KOsBeH<sub>7</sub> (P4<sub>1</sub>22, No. 91) by DFT-r2SCAN => density ρ 3.69 g/cm³, decomposition energy ΔE<sub>d</sub> (compound minus competing phases) -67 meV/atom, cohesive energy per atom 3.16 eV atom⁻¹
Li2V(PO4)F2 (P21/m), element: Li by r2SCAN+U => avg. E<sub>bind</sub> per Li atom 4.02 eV, average voltage for full Li extraction 4.02 V, Li-induced volumetric strain with respect to the empty framework 8.9 %, ΔE vs. competing phases (all Li extracted) 46 meV/atom, theoretical gravimetric energy density (Li-ion cathode) 1089 Wh/kg